crystal  symmetry  system  functional  average DOS within approximately ±0.2 eV of the Fermi level [states/eV per atom]
TaW2(001) slab  Fmmm, no. 69  6.8 Å film  PBE  0.921
PtNiAl2(110) slab  P4/mmm, no. 123  8.4 Å film  PBEsol  0.487